Calculated properties

clean RuAl(110), surface Al atom (bonded to 6 Ru and 4 Al, and to I of the adsorbate; 0.1 Å below the adsorbate-free surface's top heavy atom; one of 2 alike) beside intact adsorbed SiI4, surface concentration Γ = 1.00 nm⁻²
functional: r2SCAN+rVV10
remark: at best metastable, as a reacted form is lower
Al-Ru bond length (min): 2.50 Å
d_max(Al–Ru): 2.64 Å
shortest Al–Al bond length: 2.83 Å
d_max(Al–Al): 2.98 Å
Al–I(ads) bond length: 2.84 Å